Q: What does PBEsol give for H1 Na1 Se1 Zn1 (R-3m, #166) ((11-20) plane strained biaxially by +1.5%)?
A: The lowest optical phonon at the zone centre (negative if imaginary) is 45.22 cm⁻¹, the mean electronic relative permittivity is 5.204 and the long-wavelength refractive index (mean over directions) is 2.281.

Task: estimate the PBEsol result for C2 Ga1 Si1 V4 (P-6m2, #187).
Answer: lowest optical phonon at the zone centre (negative if imaginary) 113.4 cm⁻¹

Q: What does r2SCAN give for Al6 O12 W1 (R-3, #148) (at p = 2 GPa)?
A: The lowest optical phonon at the zone centre (negative if imaginary) is 193.6 cm⁻¹, the mean electronic relative permittivity is 3.928, the long-wavelength refractive index (mean over directions) is 1.982 and the birefringence (extraordinary less ordinary index) is -0.036.

Task: estimate the PET-OMat-S (machine-learned potential) result for Na2ThSb2 (P-3m1).
Answer: lowest optical phonon at the zone centre (negative if imaginary) 87.13 cm⁻¹